DFT results

Ba2ScBiPb2O9 (Cmmm) by HSE06 → volume 15 Å3/atom
ordered Mg2PBr0.5Cl0.5 (No. 82) by r2SCAN → volume 26 Å3/atom